Calculated properties

formula  symmetry  system  theory  remark  result
Zn14InGa3O20  Pm, monoclinic  -  HSE06  -  computed E_gap 2.63 eV
ScHf3N4Te2  P-3m1, trigonal  -  r2SCAN  -  computed E_gap 0.00 eV
CoBe2  Cmmm, orthorhombic  -  r2SCAN  -  V/N 8.4 Å³/atom
HfTiO4  Pmma, orthorhombic  ion: O, by: vacancy, directions: 1  r²SCAN+U (on a learned potential's structures, which DFT didn't relax again where its forces were small, with any size correction from that potential's own relaxations)  -  diffusion barrier of oxygen vacancies along the easiest route 0.24 eV
Ti2NbPt6  Immm, orthorhombic  -  r2SCAN  -  net magnetic moment μ 0.00 μB/atom
BaCuInS3  Cmcm, orthorhombic  (131) surface  r²SCAN+rVV10  -  surface energy 0.66 J/m^2
V20PTe15  Pm, monoclinic  -  PBEsol  -  calculated density 7.11 g cm⁻³; ΔE vs. competing phases 38 meV per atom; D(EF) 0.49 per eV per atom
LiMgOF  P4/mmm, tetragonal  -  HSEsol  -  net magnetic moment μ 0.00 μB/atom
Ca2(SO4)S  Pbcm  -  r2SCAN  -  calculated density 2.74 g cm⁻³; ΔE vs. competing phases 137 meV per atom; energy of cohesion 4.95 eV/atom
Hf8Tl3Pb3B4Bi2  Pmm2, orthorhombic  spin-restricted  r²SCAN+rVV10  -  V/N 21.4 Å³/atom
Co3CuGe4  Pm, monoclinic  -  r2SCAN  the magnetic order is undecided  largest atom-resolved magnetic moment 0.49 Bohr magnetons; magnetization 0.00 T; magnitude of the spin polarisation of the Fermi-level density of states 0.00 %; energy by which FM order is favored over the best competing order -2 meV per magnetic atom
V3Mn5Si16  P21/m, monoclinic  (10-2) surface  r2SCAN  -  surface energy 1.65 J/m^2
Ta6In3C4  P-6m2  compare: mixture  PBEsol against the same mixture relaxed again  -  formation energy with respect to competing phases (PBEsol) 21 meV per atom
SrSc2Zr2Sb2S  I4/mmm, tetragonal  -  r2SCAN  -  E_f -1.21 eV/atom
RbTl3Cl2F2  R-3m  -  r²SCAN+rVV10  -  E_f -1.76 eV/atom
MgRhAl  Imm2, orthorhombic  (001) surface  PBEsol  -  surface energy 0.95 J/m^2
SrCa2O3  I4/mmm, tetragonal  -  r2SCAN  -  V/N 15.0 Å³/atom
LiIn5Se8  R-3m, rhombohedral  -  r2SCAN  -  calculated density 5.56 g cm⁻³; ΔE vs. competing phases 28 meV per atom; energy of cohesion 3.18 eV/atom
Na3CuNb4O12  R-3  -  r2SCAN  -  E_f -2.57 eV/atom
CoNi7Si16H  I4mm, tetragonal  spin-restricted  r2SCAN  -  calculated density 4.87 g cm⁻³; energy of cohesion 4.87 eV/atom; D(EF) 0.297 per eV per atom
Sc3Zn2AlN  Fd-3m, cubic  -  PBEsol  -  modulus of rigidity (G) 87 GPa; Young modulus 207 GPa
Ba2Sr3O(O2)4  C2, monoclinic  -  r2SCAN  -  bulk modulus B 74 GPa
Cs2ZnTe2  P-4m2  -  r²SCAN+rVV10  -  modulus of rigidity (G) 11 GPa; Young modulus 27 GPa
Sr4ThC9  Im-3m, cubic  -  r2SCAN  -  V/N 17.2 Å³/atom
V12Re3Ru  Pm-3m, cubic  -  r2SCAN  -  E_f -0.32 eV/atom
TaW2Co2NiB3  P21/c, monoclinic  -  r2SCAN  -  V/N 10.3 Å³/atom
DyBO3  C2/c, monoclinic  -  r2SCAN  -  V/N 10.8 Å³/atom
Cu3Ta4O12  Im-3, cubic  -  r²SCAN+U  -  calculated density 8.47 g cm⁻³; ΔE vs. competing phases 23 meV per atom; D(EF) 0.40 per eV per atom
Mg6Zn7GaTe7Se7  R3, rhombohedral  -  HSEsol  -  E_f -0.89 eV/atom
Mg2ZnF6  P42/mnm  (103) surface  r2SCAN  -  surface energy 0.82 J/m^2
La4Bi2MgO4  I4/mmm, tetragonal  -  HSE06  -  computed E_gap 0.59 eV
LiCdTeBr  Pmn21, orthorhombic  substitutional Se impurity at the Br site (Se_Br)  r²SCAN, against HSE06's band edges  -  dopant acceptor level above the VBM 0.52 eV; trap depth of the deepest defect level, relative to the nearest band edge 0.52 eV